At the DFT-HSE06 level, interstitial O paired with Ti at the Hf position in m-HfO2 (charge -1, spin 1/2, about C1 symmetry, nucleus: Hf with 8 O at 2.06 to 2.31 Å, 2.18 Å from the atom with the most spin) (remark: this charge is never the stable one; the isotropic part lacks core polarization) shows an isotropic hyperfine coupling constant of ¹⁷⁷Hf of -20.6 MHz and a ¹⁷⁷Hf anisotropic hyperfine parameter b (A∥ = a + 2b) of -0.72 MHz.